Computed values

## bismuthyl fluoride (BiOF) [Pnma]
r2SCAN+rVV10 results
energy of formation: -2.0 eV per atom

## Gd3B2N4 [Immm]
r²SCAN results
shear modulus: 101.9 GPa
Young's modulus: 254 GPa

## AgGaSiSe4 [I-4]
r²SCAN results
volume: 25 Å³ per atom

## KNa3S4 [P-3m1], temperature: 300
Boltzmann equation in r2SCAN results
mean lattice thermal conductivity in r2SCAN at 300 K: 1.58 W/(m K)

## Hg2SnSe4 [I-42m]
r²SCAN results
energy of formation: -0.3 eV per atom

## BaCaPb [P4/nmm]
r²SCAN results
calculated band gap: 0.5 eV

## TlGeF3 [Cm]
rev-vdW-DF2 results
energy of formation: -2.1 eV per atom

## TlNbOI4 [C2]
r2SCAN+rVV10 results
net moment: 0.0 μB per atom

## LiCu3O2 [Pccm]
the Wannier-Mott model (on r2SCAN's masses and permittivity) results
radius of the exciton by the Wannier-Mott model: 11.2 Å
binding energy of the exciton by the Wannier-Mott model: 0.089 eV

## Cs2ZrSeCl4 [P4mm]
r²SCAN results
net moment: 0.0 μB per atom

## LiNbMoO6 [Pc]
r²SCAN results
net moment: 0.0 μB per atom

## CdZn5 [P-6m2]
PBEsol results
energy of formation: 0.1 eV per atom